Calculated properties

With PET-OMat-S (machine-learned potential), we obtain for Cr3N (space group No. 182) (-3% biaxial strain in the (0001) plane) (remark: without LO-TO splitting) a maximum zone-center phonon frequency (no LO-TO splitting) of 694 cm-1.
Calculations on TlAuI2 (space group No. 12) with mBJ yield a m_h* (harmonic average over directions) of 0.659 mₑ.